Computed values

compound & space group & functional & C44 [GPa] & ν_VRH & v_L (polycrystal) [km s⁻¹] & shear sound speed (polycrystalline) [km s⁻¹] & Debye temperature from elastic wave velocities [K] \\
\hline
Sr2F2ClBr & P4mm, tetragonal & PET-MAD-S 1.6 (machine-learned potential) & 27.86 & 0.274 & 4.204 & 2.344 & 281.4 \\